Calculated properties

We ran r2SCAN+rVV10 on 197Au Mössbauer spectroscopy of AuLa4S2Se [P2/m, no. 10] and found that its Au quadrupole splitting is -1.74 mm/s, its Au-site Vzz is -15.1 ×10²¹ V/m² and its ηQ(Au) is 0.73.
When 197Au Mössbauer spectroscopy of AuSnTe [P2_13, no. 198] is calculated with r2SCAN+rVV10, the Au quadrupole splitting is -0.26 mm/s, the Au-site Vzz is -2.43 ×10²¹ V/m² and the ηQ(Au) is 0.00.
When 193Ir Mössbauer spectroscopy of IrSiYb [Pnma, no. 62] is calculated with r²SCAN, the Ir quadrupole splitting is -1.50 mm/s, the Ir-site Vzz is -8.75 ×10²¹ V/m² and the ηQ(Ir) is 0.84.
We ran r²SCAN on 197Au Mössbauer spectroscopy of AuMnPd6 [P4/mmm, no. 123] and found that its Au quadrupole splitting is 0.15 mm/s, its Au-site Vzz is 1.40 ×10²¹ V/m² and its ηQ(Au) is 0.00.